Calculated properties

| formula | space group | functional | remark | net magnetization [μB/atom] |
|---|---|---|---|---|
| Au₂ScRuO₆ | P2/m | r2SCAN | - | 0.00 |
| Sn₂NbTe₆ | Pc | r2SCAN+rVV10 | - | 0.00 |
| Zr₉C | Pc | r2SCAN | - | 0.00 |
| RuIr₁₁ | Cmmm | r2SCAN | - | 0.00 |
| ZrO(CO₃) | P2₁/c | r2SCAN | - | 0.00 |
| Mn₂Ga₆P | R3̄m | r2SCAN | - | 0.00 |
| Ba₄Sb₂S | I4̄2d | r2SCAN+rVV10 | - | 0.00 |
| Ti2Mn3Al | C2/m | r2SCAN | the magnetic order is undecided | 0.21 |